Simulation summary

BHF2 adsorbed on the Rh (100) facet / rev-vdW-DF2 (remark: this method missed its lab check on binding energies; some starts fell apart, so it may be short-lived) / harmonic-oscillator adsorption free energy at 10 Pa, 200 °C: 0.91 eV / harmonic-oscillator adsorption free energy at 10 Pa, 300 °C: 1.11 eV / harmonic-oscillator adsorption free energy at 10 Pa, 400 °C: 1.30 eV
AlH(CH3)Cl adsorbed on Al/Cu-terminated θ-CuAl2(101) / r2SCAN+rVV10//rev-vdW-DF2 (remark: the same calculation in rev-vdW-DF2 missed its lab check on binding energies) / harmonic-oscillator adsorption free energy at 10 Pa, 200 °C: -0.30 eV / harmonic-oscillator adsorption free energy at 10 Pa, 300 °C: -0.04 eV / harmonic-oscillator adsorption free energy at 10 Pa, 400 °C: 0.23 eV
CH3NCH2 on Al-terminated NiAl(100) / r2SCAN+rVV10//rev-vdW-DF2 (remark: the same calculation in rev-vdW-DF2 missed its lab check on binding energies) / harmonic-oscillator adsorption free energy at 10 Pa, 200 °C: -1.54 eV / harmonic-oscillator adsorption free energy at 10 Pa, 300 °C: -1.26 eV / harmonic-oscillator adsorption free energy at 10 Pa, 400 °C: -0.99 eV
CO on Al-terminated Ni2Al3(10-11) / optB88-vdW//rev-vdW-DF2 (remark: the same calculation in rev-vdW-DF2 missed its lab check on binding energies) / harmonic-oscillator adsorption free energy at 10 Pa, 200 °C: -0.22 eV / harmonic-oscillator adsorption free energy at 10 Pa, 300 °C: 0.04 eV / harmonic-oscillator adsorption free energy at 10 Pa, 400 °C: 0.29 eV